Computed values

Compound, Method, Result
rhombohedral Al2O3(01-12)/SiO2(001) [I-42d], r2SCAN+rVV10, shortest distance across 1.68 Å
rhombohedral LaAlO3(11-20)/Sr3BiN(110), r2SCAN+rVV10 with HSE06 band edges, valence offset (film less substrate) -4.94 eV; conduction offset (film less substrate) -0.426 eV